Computed values

[r2SCAN+rVV10] Nb_6 cluster adsorbed on the α-cristobalite SiO₂(101) surface at a coverage of 4.9 single silanols/nm², lowest-energy isomer identified, without surface reaction (remark: this method missed its lab check; rests on an intact structure that is metastable against reacting with the surface): binding energy per atom against isolated adatoms (positive if bound) = 3.07 eV, energy per atom relative to the bulk metal = 2.65 eV, binding energy per atom against free atoms (positive if bound) = 4.11 eV, energy to split into adsorbed clusters of 4 and 2 atoms = 5.06 eV, energy to split into adsorbed clusters of 3 and 3 atoms = 5.41 eV